First-principles data

Crystal	Symmetry	System	Method	Energy of formation [eV]
GeSb2STe3	R3m, No. 160	neutral V_S, 28-atom supercell, elemental reference states	DFT-LDA	1.43
Cd2TeSe	P-4m2	neutral Se vacancy, 32-atom cell, from the pure elements	r2SCAN meta-GGA	2.97